DFT results

CaLaGe2 (Amm2), (001) surface by RPBE → OH adsorption energy (RPBE) -1.71 eV